{"formula": "ZnAl₂Se₄(100) covered by Ba₃P₂O₈(011̄5)", "xc": "r2SCAN+rVV10 with HSE06 band edges", "valence band offset Ev(Ba₃P₂O₈) − Ev(ZnAl₂Se₄) [eV]": 0.26, "conduction band offset Ec(Ba₃P₂O₈) − Ec(ZnAl₂Se₄) [eV]": 4.09}
{"formula": "SiGe(110) covered by Rb₂ZnCl₄(001)", "xc": "r2SCAN+rVV10 with HSE06 band edges", "valence band offset Ev(Rb₂ZnCl₄) − Ev(SiGe) [eV]": -4.20, "conduction band offset Ec(Rb₂ZnCl₄) − Ec(SiGe) [eV]": 0.76}